First-principles data

LDA gives a (100)-oriented Zn8Rh surface in I4/mmm (8.2 Å slab) a calculated energy band gap of 0.00 eV.

r²SCAN gives CaLa in P4/nmm a calculated energy band gap of 0.00 eV.

HSE predicts that the (110) surface of FeCoPt in I4mm (9.5 Å film) has a calculated energy band gap of 0.00 eV.

GGA-PBEsol gives a (001)-oriented Ir2Ba surface in P4332 (8.4 Å slab) a calculated energy band gap of 0.00 eV.